With PBEsol, we obtain for WMnFeAl in F-43m a density of states within about 0.2 eV of the Fermi level of 0.250 states/eV per atom, a mean Fermi velocity of 2.211 10⁵ m/s, a shear modulus (Hill average) of 150.7 GPa, a Young's modulus (Hill average) of 380.2 GPa, an elastic constant C11 of 463.1 GPa and an elastic constant C12 of 167.1 GPa.
Calculations on VZnCd2Pb3 in C2/m with PBEsol (remark: not the ground state) yield a density of states within about 0.2 eV of the Fermi level of 0.854 states/eV per atom, a spin polarisation near the Fermi level of 40.38 % and a largest spin moment on one atom of 2.450 μB.
Calculations on CoCu2Al3 in P4/mmm with r2SCAN yield a density of states within about 0.2 eV of the Fermi level of 0.170 states/eV per atom, a spin polarisation near the Fermi level of 25.69 % and a largest spin moment on one atom of 0.872 μB.
Calculations on Ti2PBi in P63/mmc with MS2 yield a density of states within about 0.2 eV of the Fermi level of 0.374 states/eV per atom.
With GAM, we obtain for PtCu5Ti4 in P3m1 a density of states within about 0.2 eV of the Fermi level of 0.812 states/eV per atom.
Calculations on Hf2OsPdP2 in P-4m2 with PBEsol yield a density of states within about 0.2 eV of the Fermi level of 0.021 states/eV per atom, a shear modulus (Hill average) of 51.91 GPa, a Young's modulus (Hill average) of 141.7 GPa, an elastic constant C11 of 260.9 GPa, an elastic constant C12 of 119.4 GPa and an elastic constant C13 of 148.4 GPa.
With AM05, we obtain for Sr2RhAl in R3m a density of states within about 0.2 eV of the Fermi level of 0.698 states/eV per atom and a mean Fermi velocity of 3.902 10⁵ m/s.
Calculations on NbMo4 in C2/m with optB88-vdW yield a density of states within about 0.2 eV of the Fermi level of 0.542 states/eV per atom.
With PBEsol, we obtain for La2PtAs2 in P63/mmc (biaxial ε_∥ = +1.5%, (0001) plane) a density of states within about 0.2 eV of the Fermi level of 0.142 states/eV per atom, an energy relative to the unstrained cell of 6.205 meV/atom and a mean in-plane stress, positive in tension of 2.770 GPa.
Calculations on Fe6InSb in P4/mmm (biaxial ε_∥ = +1.2%, (001) plane) with LDA yield a density of states within about 0.2 eV of the Fermi level of 0.971 states/eV per atom, a spin polarisation near the Fermi level of -71.94 %, a largest spin moment on one atom of 2.322 μB, a magnetocrystalline anisotropy (positive for an easy axis) of -0.036 meV/atom, a magnetocrystalline anisotropy per volume (positive for an easy axis) of -0.451 MJ/m³ and an orbital moment of the most magnetic element of 0.062 μB.
With r2SCAN, we obtain for Co5Cu in P-6m2 a density of states within about 0.2 eV of the Fermi level of 0.800 states/eV per atom, a spin polarisation near the Fermi level of -66.97 % and a largest spin moment on one atom of 1.885 μB.
With LDA, we obtain for YMnC in P42/mmc (remark: not the ground state) a density of states within about 0.2 eV of the Fermi level of 1.027 states/eV per atom, a spin polarisation near the Fermi level of -44.97 % and a largest spin moment on one atom of 2.016 μB.